{"compound": "NiCuAl3", "space_group": "R3m", "method": "PBEsol", "K0 [GPa]": 122}
{"compound": "HfIrRhSn", "space_group": "I-4m2", "method": "MACE-MPA-0 (machine-learned potential)", "K0 [GPa]": 198}
{"compound": "Gd4MnFe3Si4", "space_group": "I-42m", "method": "MACE-MPA-0 (machine-learned potential)", "K0 [GPa]": 83}
{"compound": "Y2PtIn", "space_group": "P4/mmm", "method": "PBEsol", "K0 [GPa]": 82}
{"compound": "TiMo11", "space_group": "Cmmm", "method": "EAM (force field)", "K0 [GPa]": 244}
{"compound": "TiV2Mn", "space_group": "Immm", "method": "PBEsol", "K0 [GPa]": 196}
{"compound": "CsKS2", "space_group": "P-62m", "method": "PET-OMAD-S (machine-learned potential)", "K0 [GPa]": 18}
{"compound": "Ni3Pt3Al2", "space_group": "Fmmm", "method": "r2SCAN", "K0 [GPa]": 220}
{"compound": "Ba2Ir2AlIn7", "space_group": "P2/m", "method": "PBEsol", "K0 [GPa]": 61}
{"compound": "LaPtAu3", "space_group": "Imm2", "method": "PBEsol", "K0 [GPa]": 127}
{"compound": "Hf2NbIr9", "space_group": "P-3m1", "method": "r2SCAN", "K0 [GPa]": 313}
{"compound": "Hf6MnAs2", "space_group": "P-62m", "method": "MACE-MPA-0 (machine-learned potential)", "K0 [GPa]": 142}
{"compound": "CsKO", "space_group": "C2/m", "method": "r2SCAN", "remark": "doubtful: it relaxed to a cell whose proportions differ from the given one's by over 8%", "K0 [GPa]": 8}
{"compound": "ZrTaRu", "space_group": "I4mm", "method": "PBEsol", "K0 [GPa]": 199}
{"compound": "BeZnSn2As4", "space_group": "I-42m", "method": "PET-MAD-S 1.6 (machine-learned potential)", "K0 [GPa]": 61}
{"compound": "CaTa2O6", "space_group": "C2/m", "method": "PBEsol", "K0 [GPa]": 104}
{"compound": "Sc2AsPO6", "space_group": "R3m", "method": "r2SCAN", "K0 [GPa]": 94}
{"compound": "CaNb3O8", "space_group": "Cm", "method": "MACE-MPA-0 (machine-learned potential)", "K0 [GPa]": 124}
{"compound": "Cs4MgP2", "space_group": "R-3m", "method": "PBEsol", "K0 [GPa]": 13}
{"compound": "YbPd5", "space_group": "P6/mmm", "method": "SevenNet-0 (machine-learned potential)", "K0 [GPa]": 123}
{"compound": "Ti3RhCo4Ir4", "space_group": "P2/m", "method": "PET-OMat-S (machine-learned potential)", "K0 [GPa]": 228}
{"compound": "VSb3Se8", "space_group": "R-3m", "method": "rVV10", "K0 [GPa]": 35}
{"compound": "BeSiAs2", "space_group": "Pmn21", "method": "r2SCAN", "K0 [GPa]": 81}
{"compound": "Pb4Cd3SeTe6", "space_group": "C2/m", "method": "PBEsol", "K0 [GPa]": 50}
{"compound": "Ti4NiCu", "space_group": "P4/mmm", "method": "r2SCAN", "K0 [GPa]": 142}
{"compound": "Hf3Zr2MnGaSb2", "space_group": "Amm2", "method": "PET-OMat-S (machine-learned potential)", "K0 [GPa]": 103}
{"compound": "Al4SeS3Te2", "space_group": "Cm", "method": "r2SCAN", "K0 [GPa]": 30}
{"compound": "Mo2AsP", "space_group": "Pmc21", "method": "MACE-MPA-0 (machine-learned potential)", "K0 [GPa]": 206}
{"compound": "Ga3Al3SbP2As3", "space_group": "Cm", "method": "PET-OMAD-S (machine-learned potential)", "K0 [GPa]": 67}
{"compound": "Ag3PtAlGa", "space_group": "Pm", "method": "SevenNet-l3i5 (machine-learned potential)", "K0 [GPa]": 97}
{"compound": "Ca3WN3", "space_group": "P63/m", "method": "r2SCAN", "K0 [GPa]": 63}
{"compound": "Ni3Cu5In4", "space_group": "P-3m1", "method": "PET-OMat-S (machine-learned potential)", "K0 [GPa]": 115}